Computed values

Within r²SCAN, the (01-15) surface plane of CN4SiZr4 (space group R3m) is found to have a surface formation energy of 2.22 J/m2.

HoMg2 (space group P63/mmc) was studied in r²SCAN, where its mass density equals 4.63 g/cm^3, its energy relative to the most stable decomposition products equals -3 meV atom⁻¹ and its electronic density of states at the Fermi level N(EF) equals 0.88 per eV per atom.

Within HSE06, Ag2HgGeTe3S (space group Cm) is found to have a theoretical Eg (direct) of 0.75 eV.

The (010) surface plane of KO12Sb2Tl3V2 (space group Pm) was studied in r²SCAN+rVV10, where its IP equals 6.19 eV.

Within r²SCAN, the (210) surface plane of OsPRu (space group Pnma) is found to have a surface formation energy of 1.82 J/m2.

Within r²SCAN, F4Pb2SeZn (space group Pmn2_1) is found to have a mass density of 6.99 g/cm^3, an energy relative to the most stable decomposition products of 26 meV atom⁻¹ and an atomisation energy per atom of 3.75 eV per atom.

Within r²SCAN+D4, LaAlN2 (space group I-42d) is found to have a modulus of elasticity in shear of 61 GPa and a modulus of elasticity in tension of 161 GPa.

Within r²SCAN, the (0001) surface plane of Ir5Pd2 (space group R-3m) (remark: on (0001), with the saddle 0.18 eV below the gas) is found to have a H2 dissociation barrier starting from the gas-phase molecule at the r2SCAN level of 0 eV.

Within r²SCAN, the (121) surface of La3AlO6 (space group Pnma) is found to have a surface formation energy of 0.85 J/m2.

Within r²SCAN, the (11-22) surface plane of AsHf5Sb3 (space group P6_3/mcm) is found to have a work function Φ of 3.93 eV.

Nd4Cu3Sb8 (space group P-42m) was studied in r²SCAN, where its mean atomic volume equals 25.4 Å³ per atom.

Within r²SCAN, Cu2Nb3Tl2 (space group I4/mmm) is found to have a mean atomic volume of 18.8 Å³ per atom.

Within HSE06, MgS2Zn (space group F-43m) is found to have a magnetic moment of 0.00 Bohr magnetons per atom.

Within r²SCAN, Mg4Pr23Pt7 (space group P6_3mc) (remark: 4f moments left out; the magnetic order is undecided) is found to have a largest atomic magnetic moment of 0.05 Bohr magnetons, a μ0M of 0.01 T, an absolute DOS spin polarization at EF of 3 % and a lowest energy among non-FM spin configurations, referenced to FM of 1 meV per magnetic atom.

wurtzite CSi was studied in an optimally tuned hybrid (PBE-based), where its min. direct gap minus Eg (optimally tuned hybrid DFT) equals 1.89 eV, its tuned amount of Fock exchange in the short range equals 25.0 % and its spread Ω of the Wannier function used in the optimal tuning equals 1.99 Å².

The (0001) surface plane of O6ScTeTl (space group P321) was studied in r²SCAN (remark: may be polar), where its surface formation energy equals 1.39 J/m2.

The (101) surface of CdBe3Se4 (space group P21) was studied in r²SCAN, where its surface formation energy equals 0.42 J/m2.

AgAlBeMgTe4 (space group I-4) was studied in r²SCAN+rVV10, where its modulus of elasticity in shear equals 20 GPa and its modulus of elasticity in tension equals 53 GPa.

Within r²SCAN, BIr2Zn2 (space group Immm) is found to have a theoretical VBM–CBM gap of 0.00 eV.

Within r²SCAN+rVV10, AlAsGeO6 (space group P321) is found to have a theoretical Eg (direct) of 1.92 eV.

Within r²SCAN+rVV10, Bi3In4Te7 (space group R-3m) is found to have a mean atomic volume of 32.4 Å³ per atom.

Ba3S7Th (space group Imm2) was studied in r²SCAN+rVV10, where its E_form equals -2.05 eV per atom.

Within r²SCAN+rVV10, MnSn3O8 (space group Cmmm) is found to have a bulk elastic modulus of 218 GPa.

GeMgSr3Te2 (space group P4/nmm) was studied in HSE06, where its theoretical VBM–CBM gap equals 0.08 eV.

Ba2Cu3O6 (space group P4_22_12) was studied in r²SCAN, where its bulk elastic modulus equals 70 GPa.

In2Ni21P6 (space group Fm-3m) was studied in r²SCAN, where its mean atomic volume equals 11.5 Å³ per atom.

Within r²SCAN, the (100) surface plane of CaCu9In2 (space group P4/mbm) is found to have a surface formation energy of 1.31 J/m2.

Within r²SCAN, O8SnZr3 (space group Cmm2) is found to have a theoretical Eg (direct) of 4.53 eV.

Within r²SCAN+rVV10, Be2AsBr (space group Pna21) is found to have a mean atomic volume of 18.5 Å³ per atom.

Within r²SCAN+rVV10, Na4P2Se6 (space group P-1) is found to have an E_form of -0.82 eV per atom.

Au3S4Ta (space group P-43m) was studied in HSE06, where its theoretical Eg (direct) equals 2.10 eV and its theoretical electronic band gap Eg with SOC included equals 1.17 eV.

BaCuFS (space group P4/nmm) was studied in r²SCAN, where its mass density equals 5.51 g/cm^3, its energy relative to the most stable decomposition products equals -7 meV atom⁻¹ and its atomisation energy per atom equals 4.72 eV per atom.